Simulation summary

* Y3Pd2Zn7 in R-3m: r2SCAN imaginary dielectric function ε$_{2}$ (interband only) at 3 eV 8.5, imaginary dielectric function ε$_{2}$ (interband only) at 5 eV 7.6
* cubic UIrPt$_{4}$ in F-43m: r2SCAN n(Pt 5d) per atom summed over filled states 8.8, centroid of the occupied Pt 5d PDOS (E$_{F}$ = 0) -3.74 eV